DFT results

vdW-DF-cx predicts that the MgLa2Y (100) surface (space group I-4m2) (7.4 Å film) (remark: doubtful: it includes the strain energy of another functional's geometry) has a specific surface energy of 1.09 J/m2. hybrid DFT (HSE06) gives the (001) surface of RuRh5Al6 (space group Immm) (12.6 Å film) a WF of 4.70 eV. PET-OMAD-S (machine-learned potential) gives Pb3SSe2 (space group P21/m) a Voigt–Reuss–Hill shear modulus of 23.31 GPa, an E_VRH of 60.37 GPa, a Poisson's ratio (Voigt–Reuss–Hill average) of 0.295, a longitudinal wave velocity of the polycrystalline aggregate of 3.132 km s⁻¹, a polycrystalline transverse sound velocity of 1.690 km s⁻¹ and a Debye temperature ΘD from the average sound velocity of 186.0 K. HSE12 predicts that the Pd8InAl2 (100) surface (space group C2/m) (12.9 Å film) has a WF of 4.36 eV. DFT (PBEsol) predicts that CoPt4Ni (space group P4/mmm) has a polycrystalline transverse sound velocity of 2.444 km s⁻¹ and a Debye temperature ΘD from the average sound velocity of 341.1 K. PET-OMAD-S (machine-learned potential) predicts that Ba3As2Bi (space group P-62m) has an E_f of -0.97 eV per atom. DFT (PBEsol) predicts that Pt4Cu3 (space group I4/mmm) (remark: without LO-TO splitting) has a highest Γ-point phonon frequency of 247 cm-1. hybrid DFT (HSE06) predicts that the zircon LuVO4 (100) surface (10.5 Å film) has an ionization potential (IP) of 8.42 eV. DFT (r2SCAN) gives a (11-20)-cut slab of AgZnGa (about 9 Å thick) a WF of 4.38 eV. vdW-DF2 gives TaSn2PtSe8 (space group Pm) an electronic DOS in a window of about ±0.4 eV centered on the Fermi energy of 0.250 states/eV per atom. DFT (PBEsol) gives the neutral point defect V_Y in YZrSe3 (space group P-1) (30-atom cell, from the pure elements) an E_f of 3.64 eV. PET-MAD-S 1.6 (machine-learned potential) predicts that the Ti5Ru3 (110) surface (space group P4/mmm) (4.3 Å film) has a specific surface energy of 2.34 J/m2.